We ran PBE on La₂YLuO₆ (space group P3m1) and found that its V/N is 15 A^3/atom.
When SnGe5Si2 (space group P3m1) (-1.5% uniaxial strain along [0001]) is calculated with r²SCAN, the V/N is 23 A^3/atom.
When GeSi₂ (space group Cm) (uniaxially strained by +0.8% along [010]) is calculated with Tersoff (force field), the V/N is 23 A^3/atom.
We ran Tersoff (force field) on ordered Si₀.₅Ge₀.₅ (space group Amm2) (+1.2% biaxial strain parallel to (100)) and found that its V/N is 22 A^3/atom.
We ran PBEsol on ordered CuS₀.₅Se₀.₅ (space group P3m1) (-0.75% biaxial strain parallel to (0001)) and found that its V/N is 17 A^3/atom.
We ran LDA on CsCl-type lithium auride (space group Pm3̄m) and found that its V/N is 14 A^3/atom.
We ran revPBE on RuIrSi₄ (space group R3̄m) (remark: doubtful: it relaxed to a cell whose proportions differ from the given one's by over 8%) and found that its V/N is 16 A^3/atom.
When NbTi₃O₈ (space group P2/m) (+2% biaxial strain parallel to (010)) is calculated with vdW-DF-cx, the V/N is 11 A^3/atom.